Calculated properties

the gas-phase dissociative electron attachment e⁻ + TiCl3(NEt2) → TiCl3 + NEt2⁻ by PBE0-D3(BJ)//ωB97X-D3(BJ) (remark: not checked against measurements) => thermochemical threshold E_th(0 K) 2.43 eV
gas-phase dissociative electron attachment e⁻ + Ru(C4H6) → Ru⁻ + 1,3-C4H6, ligand: butadiene by PBE0-D3(BJ)//ωB97X-D3(BJ) (remark: not checked against measurements; an atom's spin-orbit lowering may be too small) => thermochemical threshold E_th(0 K) 1.49 eV
the gas-phase dissociative ionization e⁻ + FeBr → Fe⁺ + Br + 2 e⁻ by ωB97M-V//ωB97X-D3(BJ) (remark: not checked against measurements; includes a large, rough spin-orbit shift; a ground state's spin is unsure) => thermochemical threshold E_th(0 K) 10.72 eV
the gas-phase dissociative electron attachment e⁻ + AlH2(OSiH3) → AlH2 + SiH3O⁻ by PBE0-D3(BJ)//ωB97X-D3(BJ) (remark: not checked against measurements) => thermochemical threshold E_th(0 K) 2.48 eV